Computed values

- wurtzite AlN [P63mc], Zr on Al's site next to Zr on Al's site, charge +1, spin 1/2, about Cs symmetry, nucleus: N with 3 Al at 1.87 to 1.89 Å and 1 Zr at 2.09 Å, 2.09 Å from the atom with the most spin, mean of 2 alike: DD-PBE0 on HSE06 geometries a_iso(¹⁴N) 7.62 MHz, ¹⁴N anisotropic hyperfine constant b (A∥ = a + 2b) 1.72 MHz, ¹⁴N NQCC -0.97 MHz, Voronoi spin population of the atom 0.034 electrons